| crystal | symmetry | theory | result |
|---|---|---|---|
| Rh$_8$In | I4/mmm, tetragonal | r2SCAN | magnetization M 0.39 μB/atom |
| Ti$_3$Fe$_2$In | P4/mmm, tetragonal | r2SCAN | average Bader volume of Ti 11.2 Å3; average Bader volume of Fe 17.7 Å3; average Bader volume of In 23.9 Å3 |
| L12 FeNi3 | Pm-3m | r2SCAN | L* (CIELAB colour) 86; a* value 2; CIELAB b* 2; CIELAB chroma 2 |
| RbTl$_2$CrCl$_6$ | P2$_1$/c, monoclinic | r2SCAN+U+rVV10 | magnetization M 0.30 μB/atom |
| Pd$_5$GeP | P4/mmm, tetragonal | r2SCAN | ρλ along the worst axis 15.2 ×10⁻¹⁶ Ω m² |
| Cu$_5$Si$_2$Te$_7$ | C2, monoclinic | r2SCAN+rVV10 | N(E$_F$) with SOC 0.30 per eV per atom |
| SrRhPuO$_6$ | P$\bar{3}$1c, trigonal | r2SCAN+U | largest local spin moment inside an integration sphere 1.53 Bohr magnetons |
| KTlUI$_6$ | P$\bar{3}$1c, trigonal | r2SCAN+U | E above hull 30 meV per atom; crystallographic density D$_x$ 4.61 g cm⁻³ |
| ScNbC$_2$ | P6$_3$/mmc, hexagonal | r2SCAN | modulus of the niobium nuclear quadrupole coupling e²Qq/h 23.0 MHz; maximum niobium nuclear quadrupole resonance (NQR) frequency 3.84 MHz; V$_{zz}$ at the C nucleus 1.48 ×10²¹ V/m²; asymmetry parameter of the electric field gradient at C 0.00 |
| Sc3MgPt2 | Pmc21 | r2SCAN | hyperbolic spectral bandwidth Δ(ħω) 0.00 eV; mean imaginary dielectric constant ε₂ due to interband transitions at wavelengths of 800 to 2500 nm 35 |
| ScNi$_4$Al | F$\bar{4}$3m, cubic | r2SCAN | average Bader charge of Sc 1.55 e; average Bader charge of Ni -0.65 e; average Bader charge of Al 1.05 e |
| Ca2SnP | Cmcm | r2SCAN+rVV10 | reflectivity for light of wavelength 450 nm 46 %; reflectivity for light of wavelength 550 nm 43 %; reflectivity for light of wavelength 633 nm 41 %; reflectivity for light of wavelength 650 nm 43 % |
| RbLi2AsSe4 | I-42m | r2SCAN+rVV10 | density of states effective mass for electrons 0.54 m_0; N$_c$ at 300 K 1e+19 cm^-3; energy separation to the next conduction band 2.38 eV; hole eff. mass 1.9 m_0; hole density-of-states effective mass 2.3 m_0; effective DOS N$_v$ (T = 300 K) 8.7e+19 cm^-3 |
| CaCuAl | Pbcm, orthorhombic | r2SCAN | absorption cross section per particle volume (C$_{abs}$/V) for a small sphere immersed in water, 400 to 700 nm 24 μm²/μm³; absorption cross section per particle volume (C$_{abs}$/V) for a small sphere immersed in water, 700 to 1350 nm 5.1 μm²/μm³ |
| TlNi$_2$S$_3$ | P$\bar{3}$m1, trigonal | r2SCAN+SOC | valence-band spin splitting 0.00 meV; k-linear spin-splitting coefficient of the valence band 0.00 eV Å; conduction-electron spin splitting 0.00 meV; conduction-band spin-splitting coefficient α 0.00 eV Å |
| Sr5SbP2 | I4/mcm | r2SCAN+rVV10 | average Bader charge of Sr 1.31 e; average Bader charge of Sb -2.12 e; average Bader charge of P -2.04 e |